DFT results

We ran PBEsol on B1 neptunium antimonide and found that its formation energy per atom is 0.06 eV per atom.
We ran PBEsol on RbAg3S2 (C2/m, monoclinic) and found that its formation energy per atom is -0.40 eV per atom.
We ran AM05 on Ag2HgSiSeTe3 (Cm, monoclinic) (remark: doubtful: it includes the strain energy of another functional's geometry) and found that its formation energy per atom is -0.11 eV per atom.
We ran HSE06 on KScS2 (P63/mmc, hexagonal) and found that its formation energy per atom is -1.97 eV per atom.